Simulation summary

Within a collision-limit estimate on ωB97M(2)//PBE0-D3(BJ), the gas-phase reaction Ga(NMe2)2(OH) → Ga(NMe2)2 + OH (remark: not checked against measurements) is found to have a log10 k$_∞$ (s⁻¹), upper bound, 200 °C of -30.9, a log10 k$_∞$ (s⁻¹), upper bound, 300 °C of -22.4 and a log10 k$_∞$ (s⁻¹), upper bound, 400 °C of -16.4. Within detailed balance with unit sticking on r²SCAN+rVV10//rev-vdW-DF2, CH3 adsorbed on Si-terminated IrSi(011) (axes b < a < c) (remark: the same calculation in rev-vdW-DF2 missed its lab check on binding energies) is found to have a log10 k$_{des}$(200 °C) in s⁻¹ of -11.4, a log10 k$_{des}$(300 °C) in s⁻¹ of -6.7 and a log10 k$_{des}$(400 °C) in s⁻¹ of -3.3. Within RPBE//PBE0-D3(BJ), the gas-phase reaction MoOI2 → MoI2 + O (remark: not checked against measurements) is found to have a 298 K enthalpy of reaction of 667.1 kJ/mol. Within RPBE//rev-vdW-DF2, *SiN(C(CH$_3$)(NCH$_3$))(CH$_3$) dissociation to *Me-amd + *Si on Cu(111) (Me-amd: N,N'-dimethylacetamidinate) (remark: not checked against measurements) is found to have an energy change of the surface reaction, each species adsorbed on its own of 0.87 eV. Within harmonic transition-state theory on rev-vdW-DF2, the reaction Ti(NH$_3$)* → Ti* + NH$_3$* on N/Ti-terminated TiN(100) (remark: this method missed its lab check on barriers) is found to have a log₁₀ of the forward rate constant k$_f$ (s⁻¹) at 200 °C of 6.1, a log₁₀ of the forward rate constant k$_f$ (s⁻¹) at 300 °C of 7.2, a log₁₀ of the forward rate constant k$_f$ (s⁻¹) at 400 °C of 8.0 and a log10 of the backward rate constant in site⁻¹ s⁻¹ at 300 °C and unit coverages of 10.0. SiH$_2$Cl$_2$-adsorbed hydroxylated wurtzite ZnO(0001) slab with 5.6 bridging OH/nm² (intact molecule, surface coverage 0.92 nm^-2) was studied in HSE06-D3//r²SCAN+rVV10 (remark: not checked against measurements; the slab has an unscreened polarization field; at best metastable, as a reacted form is lower in r2SCAN+rVV10; a bond of the surface opens), where its electronic adsorption energy ΔE$_{ads}$, exothermic negative equals -1.90 eV. Within r²SCAN+rVV10, Al(NMe2)3 adsorbed on Si0.5Ge0.5(100)-(2×1), with one H on each dimer atom (intact molecule, surface coverage 0.82 nm^-2) (remark: one random arrangement of the alloy; at best metastable, as a reacted form is lower in r2SCAN+rVV10) is found to have a nearest nonbonded approach of adsorbate Al to surface H of 2.31 angstrom and a largest Δd(Al-N) on adsorption of 0.014 angstrom. Within ωB97X-D3(BJ), gaseous CoCp(PH3) (name: (cyclopentadienyl)(phosphine)cobalt) is found to have a shortest center-to-ligand Co-C distance of 2.121 angstrom, a center-to-ligand d$_{max}$(Co–C) of 2.217 angstrom, a R_Co–P of 2.169 angstrom and a Cg–Co–P angle (Cg = Cp ring centroid) of 138 °. Within transition-state theory on optB88-vdW//r²SCAN+rVV10, (1-ethyl-1,4-cyclohexadiene)(ethylbenzene)ruthenium adsorbed on a-Ta$_2$O$_5$ slab with 4.7 surface OH per nm² (1.27 nm² slab cell, gas phase at 10 Pa) (remark: not checked against measurements; one patch of a glass that a learned potential made; the slab has a lower form) is found to have a log₁₀ of the equilibrium fractional surface coverage of the undissociated molecule at 250 °C, reactions excluded of -0.2. wurtzite Zn0.67Mg0.33O with Be on 16.7% of the cation sites (stress-free, one quasi-random Zn24Mg16Be8O48 cell, single domain) was studied in GGA-PBEsol (remark: not checked against measurements), where its e$_{33}$ equals 1.38 C/m2, its e$_{31}$ equals -0.62 C/m2, its e$_{15}$ equals -0.43 C/m2 and its e31,f equals -1.33 C/m2. Within r²SCAN+rVV10//rev-vdW-DF2, the reaction CH2OH* → CHOH* + H* on Ir(111) (remark: the same calculation in rev-vdW-DF2 missed its lab check) is found to have an intrinsic activation energy of the surface step, from the adsorbed reactant of 0.36 eV. Within B2GP-PLYP-D3(BJ)//ωB97X-D3(BJ), the dissociation of InFI into InF and I in the gas phase (remark: not checked against measurements) is found to have a bond dissociation energy at 0 K of 0.74 eV. Within LAK + Boltzmann transport with a constant mean free path, alpha-TiAu (geometry optimized at the r²SCAN level) (remark: the same calculation in r2SCAN missed its lab check; so anisotropic that a polycrystal's value can lie far from the mean) is found to have an ordinary low-field Hall coefficient R$_H$ for B ∥ a at 295 K (negative for electrons) of 0.965 ×10⁻¹⁰ m³/C, an ordinary part of the weak-field Hall coefficient at 295 K for H//c (R$_H$ < 0 if electron-like) of 1.23 ×10⁻¹⁰ m³/C and a 295 K ordinary Hall coeff. (low field, avg. over directions, − for electrons, + for holes) of 1.05 ×10⁻¹⁰ m³/C. Al(C$_2$H$_5$)Br$_2$ adsorbed on Al-terminated γ-TiAl(110) was studied in RPBE//rev-vdW-DF2 (remark: the same calculation in rev-vdW-DF2 missed its lab check on binding energies), where its ΔG$_{ads}$ (harmonic approximation, 200 °C, 10 Pa) equals 0.45 eV, its ΔG$_{ads}$ (harmonic approximation, 300 °C, 10 Pa) equals 0.73 eV and its ΔG$_{ads}$ (harmonic approximation, 400 °C, 10 Pa) equals 1.00 eV. Within RPBE//r²SCAN+rVV10, the etch step (*O)3Si(CH3) + HCl(g) → (*O)2SiCl(CH3) + *OH (HCl breaking the Si-O back bond) on α-cristobalite SiO$_2$(101) slab terminated by 4.9 single Si–OH groups per nm² of surface (1.63 nm² slab model) (remark: r2SCAN+rVV10 missed its lab check on barriers) is found to have an energy barrier from the adsorbed reactants to the transition state of 1.89 eV, a saddle-point energy relative to the separated-reactant asymptote of 1.79 eV and a reverse barrier height of 1.19 eV. Within RPBE, IrO$_2$ (P4$_2$/mnm, #136) (rutile-type structure, in tension along [100], other stresses relaxed) (remark: not checked against measurements) is found to have an engineering strain corresponding to the ideal tensile strength of 27.5 %. The band of the antisymmetric Al-F stretch of F bonded to two Al (mixed with the skeletal bend at Al bonded to three F and three O; the higher in wavenumber of 2 such; one mode per cell) on fluorinated α-Al2O3(0001), with 15.3 bridging F per nm² (A$_{cell}$ = 1.4 nm²) was studied in GGA-PBEsol (remark: not checked against measurements; rough, from few k-points), where its IR intensity per cell summed over both in-plane directions equals 0.0 km/mol. Within PBE0-D3(BJ)//ωB97X-D3(BJ), the WOCl$_3$I···AlClI$_2$ product complex formed by gas-phase ligand exchange between WOCl$_4$ and AlI$_3$ (total electron spin 0) (remark: not checked against measurements) is found to have an enthalpy change from the free reactants at 298 K of -84.4 kJ/mol. A substitutional Au impurity at the Ga site (Au$_{Ga}$) in InGaZnO$_4$ (P2/m, #10) (cation-ordered structure, lowest-energy configuration for each charge state) was studied in HSE06 (remark: not checked against measurements), where its P$_{min}$ (q = 0), lowest principal value of the elastic dipole tensor P$_{ij}$ (P > 0 for expansion) equals 6.0 eV, its intermediate eigenvalue of the elastic dipole tensor in charge state 0 (positive for lattice expansion) equals 8.5 eV and its largest eigenvalue of the defect force-dipole tensor at charge 0 (positive when the defect expands the lattice) equals 15.6 eV. SrNi$_2$P$_4$ (Fddd, #70) (crystal structure from r²SCAN, cell edges a, b, c in order of increasing length) was studied in PBEsol + Boltzmann transport with a constant mean free path (remark: the same calculation in r2SCAN missed its lab check), where its ordinary low-field Hall coefficient R$_H$ for B ∥ a at 295 K (negative for electrons) equals 1.01 ×10⁻¹⁰ m³/C, its ordinary low-field Hall coefficient R$_H$ for B ∥ b at 295 K (negative for electrons) equals -2.93 ×10⁻¹⁰ m³/C, its ordinary part of the weak-field Hall coefficient at 295 K for H//c (R$_H$ < 0 if electron-like) equals -0.374 ×10⁻¹⁰ m³/C and its 295 K ordinary Hall coeff. (low field, avg. over directions, − for electrons, + for holes) equals -0.763 ×10⁻¹⁰ m³/C. Within ωB97M-V/SMD//B3LYP-D4 with no outer waters, the aqueous equilibrium [Au(H2O)2]⁺ + SO4²⁻ ⇌ [Au(SO4)(H2O)]⁻ + H2O (ligand, in any protonation state: sulfate) (remark: this method missed its lab check; the method's mean absolute error on like measurements is 8.1 log units) is found to have a log stability constant (log₁₀ K) at 25 °C of 8.9 and a standard Gibbs free energy of reaction at 25 °C of -50.6 kJ/mol. Within r²SCAN+rVV10, Hf$_{0.5}$Zr$_{0.5}$O$_2$ in the monoclinic P21/c phase (Hf$_{16}$Zr$_{16}$O$_{64}$ SQS supercell, one configuration, matched to the polar phase's (111) plane at 0% biaxial strain, own lowest-energy orientation) (remark: not checked against measurements; the monoclinic phase is strongly distorted) is found to have a pseudocubic short-axis length of 5.072 angstrom, a middle pseudocubic lattice parameter of 5.179 angstrom and a longest pseudocubic axis of 5.398 angstrom. Within LAK + Landauer transport, the C54 TiSi2(001) / one sheet of graphene / bcc Mo(110) junction (listed from the bottom up, matched at 7:28:21 surface cells, strained by up to 2.9%, each crystal's close-packed rows turned from the last one's by 7° then 4°, with a the shortest axis and c the longest, taking the sheet's zigzag rows) (remark: the same calculation in r2SCAN missed its lab check on sharp joins of pure metals; an idealized interface) is found to have an ASR (area-specific resistance) of 5.06 fΩ m², an average reflection probability for electrons incident from the lower TiSi$_2$ of 70.3 %, an average reflection probability R for electrons incident from the upper Mo side of 86.6 % and a Landauer–Büttiker conductance per unit area of 0.1552 ×10¹⁵ S/m². Within scalar-relativistic r²SCAN, an isolated neutral Ta–Pt atom pair (lowest unrestricted SCF solution located) is found to have a S² expectation value at an internuclear distance of 0.45 Å of 3.76, a S² expectation value at an internuclear distance of 0.5 Å of 0.76, a S² expectation value at an internuclear distance of 0.6 Å of 0.75, a S² expectation value at an internuclear distance of 0.7 Å of 0.76, a S² expectation value at an internuclear distance of 0.8 Å of 3.76 and a S² expectation value at an internuclear distance of 0.9 Å of 3.76. An O atom (bonded to 2 Ga and 2 Zn; 3.46 Å from the defect) at an O vacancy holding two H (charge +2; as one H on metal and a hydroxyl; the missing O was bonded to 2 In and 1 Ga; nearest metals Ga at 1.9 Å, In at 2.1 Å, In at 2.2 Å, Ga at 3.2 Å and Ga at 3.2 Å) in amorphous indium gallium zinc oxide with an atomic ratio of In:Ga:Zn = 1:3:2 was studied in r²SCAN (remark: such values missed their lab check; a learned potential made the glass), where its nuclear quadrupole coupling constant C_Q of ¹⁷O equals -1.91 MHz and its asymmetry parameter η of the electric field gradient tensor equals 0.52. Zn/Ti co-doped zinc-blende AlN (4.17% Zn and 4.17% Ti, as fractions of cation sites) (cell and ions relaxed to zero stress, single Al$_{44}$Zn$_2$Ti$_2$N$_{48}$ SQS cell) was studied in r²SCAN+rVV10 (remark: not checked against measurements), where its unit-cell dimension a equals 4.384 angstrom. the gas-phase dissociation Ni(C2H4)(CO)3 → Ni(CO)3 + C2H4 was studied in ωB97M-V//ωB97X-D3(BJ) (remark: not checked against measurements), where its bond dissociation energy at 0 K equals 0.63 eV. the reaction Al(C2H5)Cl2* → AlCl2* + C2H5* on Al/Ir-terminated IrAl(110) was studied in RPBE//rev-vdW-DF2 (remark: this method puts whole depositions too far uphill), where its energy change of the surface reaction, each species adsorbed on its own equals -0.29 eV. a free-standing (110) film of 6 cation layers cut from tetragonal (P42/nmc) HfO2 (indexed on a 3.6 × 3.6 × 5.2 Å cell, at +1.5% biaxial strain, bare, held to its symmetry) was studied in HSE06 on r²SCAN+rVV10 geometries (remark: not checked against measurements; keeps its phase only while its symmetry is held; the k-mesh can miss a band edge), where its electron affinity (EA) based on the bulk conduction band edge, averaged over the top and bottom surfaces equals 2.64 eV. the reaction MoF6(g) + 7 SiH2I2(g) → MoSi2(s) + 3/2 SiF4(g) + 7/2 SiI4(g) + 7 H2(g) was studied in optB88-vdW//rev-vdW-DF2 (remark: this method missed its lab check, putting depositions too far uphill), where its ZPE-uncorrected reaction energy (electronic energies only) equals -7.56 eV, its reaction free energy at 200 °C with each gas at 1 bar equals -9.04 eV, its reaction free energy at 300 °C with each gas at 1 bar equals -9.31 eV and its reaction free energy at 400 °C with each gas at 1 bar equals -9.60 eV. Within ωB97M-V/SMD//B3LYP-D4, Si-H bond breaking in SiF$_3$-H (etchant: HF, solvent: water) (microsolvated by 3 extra waters, 1 mol/L etchant, associative route) (remark: this method missed its lab check) is found to have a gas-phase electronic term ΔE‡_gas of the Gibbs energy of activation at 25 °C of 131.4 kJ/mol, an implicit solvation term in ΔG‡ (25 °C) of -85.5 kJ/mol, a ΔZPVE term in ΔG‡ (25 °C) of -3.9 kJ/mol, a thermal enthalpy component of the free energy barrier at 25 °C of -4.3 kJ/mol and an activation entropy term −TΔS‡ at 25 °C of 10.5 kJ/mol. A S–H defect pair (S$_{Si}$–H$_{i}$) in Si-I (charge +1, C3v symmetry, local vibrational mode: the 2nd highest of 2, a bend or wag of H across its bond to Si, 2-fold degenerate) was studied in r²SCAN, where its kinetic energy distribution (KED) fraction for the H atom in the defect equals 0.98.